- Au3SnBi2 (Cmcm, #63): r2SCAN+rVV10 atomic volume 24.4 Å³ per atom
- (0001)-oriented Ta3C2 surface (P-3m1, #164): r2SCAN electron work function 4.91 eV
- CuBe3S4 (I-42m, #121): r2SCAN enthalpy of formation -0.91 eV per atom
- MgZr2S4 (Cmmm): r2SCAN ρ_calc 4.02 g/cm³, E_compound − E_competing phases 112 meV atom⁻¹, atomisation energy per atom 5.26 eV per atom, D(EF) 0.31 per eV per atom
- copper antimony ditelluride (Pnma, #62): HSE06 calculated Eg (direct) 1.05 eV, calculated band gap in the presence of spin-orbit coupling 0.63 eV
- Pb27Ti2RuO33 (P1): r2SCAN+rVV10 atomic volume 18.2 Å³ per atom
- Nb5Si3 (P63/mcm), interstitial Br: r2SCAN binding energy for single-Br insertion -1.20 eV, effective volume of one added bromine atom 15.8 Å³, ΔM_tot of the cell on adding one Br atom 0.00 μ_B
- Sr4Bi2O (I4mm, #107): r2SCAN+rVV10 ρ_calc 5.95 g/cm³, E_compound − E_competing phases -72 meV atom⁻¹, atomisation energy per atom 3.97 eV per atom
- K3La(PO4)2 (P2_1/m, #11): HSE06 calculated electronic band gap 6.83 eV
- NbIr (P4/mmm, #123): r2SCAN+rVV10 enthalpy of formation -0.58 eV per atom
- BiAl7Si16O42(O2)3 (P1, #1): r2SCAN+rVV10 modulus of elasticity in shear 39 GPa, Young's modulus E 96 GPa
- Th2Se5 (Pbcn, #60), indium at the thorium position: the study of a defect (r2SCAN, against HSE06's band edges) formation energy of the defect with the Fermi level at mid-gap, under growth conditions that favour it 1.45 eV
- (010)-oriented Er2CuGe6 surface (Amm2, #38): r2SCAN surface energy per unit area 0.90 J m-2
- Cu2GeSe2S (Cc, #9): HSE06 calculated electronic band gap 0.87 eV
- (13-4)-oriented MgHg7Zn8S16 surface (P1, #1): r2SCAN surface energy per unit area 0.34 J m-2
- gadolinium orthovanadate (I4_1/a, #88): HSE06, on the structure from r2SCAN optical permittivity ε_opt 4.35
- DyHI2 (P63/mmc): r2SCAN+rVV10 enthalpy of formation -1.39 eV per atom
- CsIr2In9 (P6/mmm, #191): r2SCAN+rVV10 B0 66 GPa
- Zr2Si3 (Fmmm, #69): r2SCAN mean energy for a set of vacant lattice sites 1.68 eV
- Ba2Zn5Ge3 (Ibam): r2SCAN+rVV10 elongation of the equilibrium crystal shape 1.05, particle flatness (Wulff model) 1.001, relative area of the most exposed facet family in the Wulff construction 25 %, mean surface energy of the equilibrium morphology 0.95 J m-2, formation energy E_f of 5 nm NPs -0.270 eV per atom, particle sphericity from the Wulff construction 0.96
- CaLaGa3OS6 (Cmm2, #35): r2SCAN atomic volume 21.9 Å³ per atom
- Cu2SiS3 (Cmc2_1, #36): the study of doping limits (r2SCAN+rVV10, against HSE06's band edges) n-type Fermi-level limit below EC 1.15 eV, p-type pinning energy relative to the VBM -0.44 eV, lower of the n-type and p-type doping limits -0.44 eV
- SrTm2S4 (Pnma), (100) surface: r2SCAN surface energy per unit area 0.66 J m-2
- (110)-oriented Li2GeN2 surface (I-42d, #122): r2SCAN surface energy per unit area 1.42 J m-2